Calculated properties

Sn2PbBaO6 (P4/mmm, tetragonal)
functional: GGA-PBEsol
wavenumber of the lowest-lying optical phonon at the Brillouin zone centre (negative if imaginary): -82.98 cm-1

RuAsP (Pmn21)
functional: GGA-PBE
wavenumber of the lowest-lying optical phonon at the Brillouin zone centre (negative if imaginary): 129.5 cm-1

InGaSb2 (P3m1), +2% biaxial strain in the (0001) plane, other dimensions held
functional: GGA-PBEsol
wavenumber of the lowest-lying optical phonon at the Brillouin zone centre (negative if imaginary): 32.25 cm-1

GaNO4 (I-4)
functional: GGA-PBEsol
wavenumber of the lowest-lying optical phonon at the Brillouin zone centre (negative if imaginary): 159.6 cm-1
mean high-frequency relative permittivity: 3.130

MoSSe, two-dimensional structure
functional: PET-OMat-S (machine-learned potential)
wavenumber of the lowest-lying optical phonon at the Brillouin zone centre (negative if imaginary): 126.2 cm-1

monoclinic InSe (C2/m, monoclinic)
functional: PET-OMAD-S+D3(BJ) (machine-learned potential)
remark: doubtful: it relaxed to a cell whose proportions differ from the given one's by over 8%
wavenumber of the lowest-lying optical phonon at the Brillouin zone centre (negative if imaginary): 43.05 cm-1

half-Heusler SnPtTi
functional: GGA-PBE
wavenumber of the lowest-lying optical phonon at the Brillouin zone centre (negative if imaginary): 176.2 cm-1
mean high-frequency relative permittivity: 20.64
direction-averaged n(0): 4.543
extraordinary minus ordinary refractive index: 0.000

2H-CuGaO2 (P63/mmc)
functional: GGA-PBE
wavenumber of the lowest-lying optical phonon at the Brillouin zone centre (negative if imaginary): 52.63 cm-1
mean high-frequency relative permittivity: 5.899
direction-averaged n(0): 2.429

NbTaMgO6 (P-421m, tetragonal), -1.6% axial strain in the [001] direction
functional: GGA-PBEsol
wavenumber of the lowest-lying optical phonon at the Brillouin zone centre (negative if imaginary): -46.38 cm-1
mean high-frequency relative permittivity: 5.512
direction-averaged n(0): 2.348
extraordinary minus ordinary refractive index: 0.095

Al2NiTi (I4/mmm, tetragonal)
functional: MEAM (force field)
remark: doubtful: it relaxed to a cell whose proportions differ from the given one's by over 8%
wavenumber of the lowest-lying optical phonon at the Brillouin zone centre (negative if imaginary): 123.8 cm-1

Nb3AsP2 (C2, monoclinic)
functional: PET-OMAD-S (machine-learned potential)
wavenumber of the lowest-lying optical phonon at the Brillouin zone centre (negative if imaginary): 117.4 cm-1

In7P5As2 (C2, monoclinic), C2-ordered, unlike-pair fraction 48%
functional: PET-OMAD-S (machine-learned potential)
wavenumber of the lowest-lying optical phonon at the Brillouin zone centre (negative if imaginary): 59.37 cm-1

TaZn2 (Fd-3m)
functional: GGA-PBE
wavenumber of the lowest-lying optical phonon at the Brillouin zone centre (negative if imaginary): 91.57 cm-1

ordered Ga0.5Al0.5N (P3m1, trigonal), +1% axial strain in the [1-100] direction
functional: GGA-PBEsol
wavenumber of the lowest-lying optical phonon at the Brillouin zone centre (negative if imaginary): 180.9 cm-1

GaLiTe2 (R3m, rhombohedral), in the LiInTe2 lattice
functional: GGA-PBE
wavenumber of the lowest-lying optical phonon at the Brillouin zone centre (negative if imaginary): 41.22 cm-1

Al3CuPt (P3m1, trigonal), under biaxial strain of -1% in the (0001) plane
functional: r²SCAN
wavenumber of the lowest-lying optical phonon at the Brillouin zone centre (negative if imaginary): 123.6 cm-1

NiPtFe2 (P4mm, tetragonal)
functional: MACE-MPA-0 (machine-learned potential)
wavenumber of the lowest-lying optical phonon at the Brillouin zone centre (negative if imaginary): 42.27 cm-1

ordered AlP0.5As0.5 (Cm, monoclinic)
functional: GFN1-xTB (tight binding)
wavenumber of the lowest-lying optical phonon at the Brillouin zone centre (negative if imaginary): 51.82 cm-1

CdZrO3 (Pm-3m), on the lattice of CaZrO3
functional: MACE-MPA-0 (machine-learned potential)
wavenumber of the lowest-lying optical phonon at the Brillouin zone centre (negative if imaginary): -179.1 cm-1

Sc3BSn (Pm-3m, cubic)
functional: r²SCAN
wavenumber of the lowest-lying optical phonon at the Brillouin zone centre (negative if imaginary): 125.3 cm-1

Hf4Ni7Ge6 (Im-3m)
functional: PET-OMat-S (machine-learned potential)
wavenumber of the lowest-lying optical phonon at the Brillouin zone centre (negative if imaginary): 35.06 cm-1

Mg6SeTe5 (Cm, monoclinic)
functional: PET-MAD-S 1.6 (machine-learned potential)
wavenumber of the lowest-lying optical phonon at the Brillouin zone centre (negative if imaginary): 41.75 cm-1

PbInS2 (P4/mmm, tetragonal)
functional: MACE-MPA-0 (machine-learned potential)
wavenumber of the lowest-lying optical phonon at the Brillouin zone centre (negative if imaginary): 24.97 cm-1

β-GaS
functional: LDA
wavenumber of the lowest-lying optical phonon at the Brillouin zone centre (negative if imaginary): 26.24 cm-1

ordered Si0.5Ge0.25Sn0.25 (P-4m2, tetragonal), under biaxial strain of +1.2% in the (001) plane
functional: GFN1-xTB (tight binding)
wavenumber of the lowest-lying optical phonon at the Brillouin zone centre (negative if imaginary): 44.14 cm-1

HfSnO4 (Cmmm, orthorhombic)
functional: GGA-PBEsol
wavenumber of the lowest-lying optical phonon at the Brillouin zone centre (negative if imaginary): 119.2 cm-1
mean high-frequency relative permittivity: 4.523
direction-averaged n(0): 2.127

MgI2, two-dimensional structure
functional: GGA-PBEsol
wavenumber of the lowest-lying optical phonon at the Brillouin zone centre (negative if imaginary): 62.72 cm-1

ordered Cd0.5Zn0.5Se (P-4m2, tetragonal), in the CdZnS2 lattice
functional: GGA-PBE
wavenumber of the lowest-lying optical phonon at the Brillouin zone centre (negative if imaginary): 24.29 cm-1

NbGaO4 (I-4m2, tetragonal)
functional: MACE-MPA-0 (machine-learned potential)
wavenumber of the lowest-lying optical phonon at the Brillouin zone centre (negative if imaginary): 110.5 cm-1

WO3 (Cmcm), -1% uniaxial strain along [100]
functional: r²SCAN
wavenumber of the lowest-lying optical phonon at the Brillouin zone centre (negative if imaginary): 49.74 cm-1

HfAg3 (P63/mmc)
functional: PET-OMat-S (machine-learned potential)
wavenumber of the lowest-lying optical phonon at the Brillouin zone centre (negative if imaginary): 26.98 cm-1

GeSi3 (P2/m)
functional: GGA-PBEsol
wavenumber of the lowest-lying optical phonon at the Brillouin zone centre (negative if imaginary): 76.81 cm-1